{"formula": "monoclinic SnPtO4", "sg": "C2/m", "case": "2D slab, 1-layer", "xc": "sX-LDA", "E_vac − E_CBM [eV]": 5.5}
{"formula": "rhombohedral Pb2CdSnTe4(11-20) surface", "sg": "R3m", "case": "film 11.2 angstroms in thickness", "xc": "MS1", "E_vac − E_CBM [eV]": 4.0}
{"formula": "BiSb2GaSe6", "case": "neutral Sb vacancy (5-fold site) in a sheet, 20 atoms/cell", "xc": "PBEsol", "remark": "doubtful", "E_vac − E_CBM [eV]": 5.3}
{"formula": "LaScO3", "sg": "P21/m", "case": "(001) surface, 19.2 Å film", "xc": "HSE06", "E_vac − E_CBM [eV]": 1.4}
{"formula": "monoclinic Al2O3 (alumina)", "sg": "P21/c", "case": "(0 0 1) surface plane, film 5.0 angstroms in thickness", "xc": "HSE12s", "E_vac − E_CBM [eV]": 2.5, "measured": "Al2O3 (amorphous): electron affinity = 3 eV"}
{"formula": "monoclinic BaYCuSe3(0 1 0) surface", "sg": "P21/m", "case": "film 8.2 angstroms in thickness", "xc": "HISS", "E_vac − E_CBM [eV]": 2.7}
{"formula": "monoclinic ordered PtS0.75Se1.25", "sg": "Pm", "case": "2D slab, number of layers: 2", "xc": "HSE12s", "remark": "doubtful", "E_vac − E_CBM [eV]": 4.5}
{"formula": "TeAsCl", "case": "neutral Te vacancy in a sheet, 36 atoms/cell", "xc": "PBEsol", "remark": "doubtful", "E_vac − E_CBM [eV]": 4.9}